With LAK, we obtain for SnGe2SiSeS7 (space group P1) (remark: doubtful: it includes the strain energy of another functional's geometry) an energy of mixing from SnGe2SiSe8 and SnGe2SiS8 in the P2 structure of 7.185 meV/atom.